formula & symmetry & system & functional & remark & result \\
\hline
Tl2SrMnCl6 & R-3, rhombohedral & - & r2SCAN + spin-orbit coupling & - & Mn orbital magnetic moment (spin quantization axis along c) 0.004 μB; Mn orbital magnetic moment (spin quantization axis along a) 0.004 μB \\
Sc2PtAuGe2 & P3m1, trigonal & Au-197 Moessbauer spectrometry & r2SCAN & - & Mössbauer quadrupole splitting of gold 0.97 mm/s; electric field gradient Vzz at Au 9.17 ×10²¹ V/m²; asymmetry parameter of the electric field gradient at Au 0.00 \\
C20H22F6S2Sb & P-1, triclinic & - & HSE06 & - & calculated direct band gap 1.28 eV \\
interface of InAlAs (In fraction 0.0625) with InAlP (In fraction 0.5) (substrate: GaAs(110)) & - & - & HSE06 + spin-orbit coupling & - & conduction band step from In0.0625Al0.9375As to In0.5Al0.5P 0.057 eV \\
Cu4SiP8 & I4_1/a, tetragonal & Va_P center, 16f lattice site located at 0.15, 0.48, 0.1 & HSE06 & - & double acceptor level (−1/−2) above Ev 1.35 eV; double acceptor level (−1/−2) below Ec 0.57 eV; triple acceptor level (−2/−3) above Ev 1.60 eV; triple acceptor level (−2/−3) below Ec 0.32 eV \\
Bi2SeS2 & R-3m, rhombohedral & positive charge carriers (holes) & HSE06 + spin-orbit coupling & - & S at carrier concentration 1e+18 cm⁻³ and T = 900 K -45 μV K⁻¹ \\
Ag4CdGe2S7 & Cc, monoclinic & - & r2SCAN + spin-orbit coupling & The undoped crystal's own electrons and holes change the coefficient by 10 μV/K or more up to 10¹⁸ per cm³ at 900 K, and the second set's often at heavier doping and lower temperature too. Those values hang on the gap, and on giving electrons and holes the same relaxation time. r2SCAN usually makes a gap too narrow. HSE06 gives these bands a gap of 1.85 eV & intrinsic electron or hole concentration at 600 K 8.1e+14 per cm³ \\
CaLaIr & Pnma & - & r2SCAN & - & electric field gradient Vzz at Ir -37.2 ×10²¹ V/m²; asymmetry parameter of the electric field gradient at Ir 0.01; absolute value of eQV_zz/h at the iridium nucleus 734 MHz; frequency of the uppermost Ir NQR line 367 MHz \\
ZrZnIn & Cmmm, orthorhombic & - & r2SCAN & - & hull distance 28 meV per atom \\
In4Te3(010)/PbSe(100) & - & - & r2SCAN+rVV10 with HSE06 band edges & this method missed its lab check & conduction band step from PbSe to In4Te3 0.52 eV \\
cubic scandia & Ia-3, cubic & Fe_i center & r2SCAN with HSE06 band edges & further charges may be stable & transition level (+4/+3) above Ev 0.76 eV \\
HgAsP & C2, monoclinic & - & r2SCAN+rVV10 & - & average phonon wavenumber 153 cm^-1; Debye temperature ΘD based on the mean phonon frequency ⟨ω⟩ 294 K; width of the largest phonon bandgap 92 cm^-1; phonon zero-point energy EZP 28.5 meV per atom; specific heat at constant volume at 298 K 0.228 J/(g K) \\
2H-molybdenum ditelluride & - & Te_Mo center & r2SCAN+rVV10 with HSE06 band edges & - & acceptor ionization energy (0/−1) 0.63 eV; acceptor level (0/−1) below Ec 0.55 eV; double acceptor level (−1/−2) above Ev 1.18 eV; double acceptor level (−1/−2) below Ec 0.01 eV \\
PrHg(100) on a cubic NbN(100) substrate & - & - & r2SCAN+rVV10 & the work of separation and contact potential missed their lab checks & contact potential Vc -0.05 eV \\
Cu3PSe3S & Cm, monoclinic & - & GW (G0W0 from r2SCAN) & - & calculated direct band gap 1.10 eV; calculated band gap in the presence of spin-orbit coupling 1.00 eV; calculated smallest same-k valence-to-conduction gap with SOC 1.08 eV \\
a-Si40N40O20 (at.%) & - & C_N center, mean of the sampled sites, Fermi energy at the valence band edge, μC from graphite, other μ from molecular N2 & r2SCAN & the same calculation in HSE06 failed its lab check in oxides; a learned potential made the glass; a lower structure may be missing & formation energy in charge state +2 4.22 eV; formation energy in charge state +1 3.42 eV; formation energy in charge state 0 3.40 eV; formation energy in charge state -1 4.95 eV \\
LaAu2ZnSi & I-4m2, tetragonal & - & r2SCAN & - & electric field gradient Vzz at Au 12.5 ×10²¹ V/m²; asymmetry parameter of the electric field gradient at Au 0.73 \\
ordered Mg0.2Cd0.8Te & I-4m2, tetragonal & - & r2SCAN+rVV10 & - & average phonon frequency of the Mg atoms 228 cm^-1; average phonon frequency of the Cd atoms 95 cm^-1; average phonon frequency of the Te atoms 104 cm^-1 \\
WMo2Se4S2 & P3m1, trigonal & - & HSE06 + spin-orbit coupling & - & Sc (undoped, 600 K) 1117 μV K⁻¹; Sc (undoped, 900 K) 664 μV K⁻¹ \\
Fe2CoPdN & P4/mmm, tetragonal & - & r2SCAN + spin-orbit coupling & - & Pd orbital magnetic moment (spin quantization axis along a) 0.048 μB \\
FeNi14Rh & Amm2, orthorhombic & - & r2SCAN + spin-orbit coupling & - & Fe orbital magnetic moment (spin quantization axis along c) 0.057 μB; Rh orbital magnetic moment (spin quantization axis along c) 0.041 μB; Fe orbital magnetic moment (spin quantization axis along b) 0.052 μB; Rh orbital magnetic moment (spin quantization axis along b) 0.043 μB \\
TaNb2Ir3 & P4/mmm & - & r2SCAN & - & electric field gradient Vzz at Ta 0.75 ×10²¹ V/m²; absolute value of eQV_zz/h at the tantalum nucleus 57.8 MHz; frequency of the uppermost Ta NQR line 12.4 MHz \\
Sr3Al3Ge2SbO14 & P321, trigonal & Va_Sr center & HSE06 & further charges may be stable & transition level (+2/0) above Ev 0.84 eV; transition level (+2/0) below Ec 4.62 eV \\
interface between a-Ti0.8P0.2O2.1 and Ge & - & - & r2SCAN & a learned potential made the glass; this method failed its lab check & insulator density 2.777 g/cm³; optical dielectric constant of the insulator 3.608 \\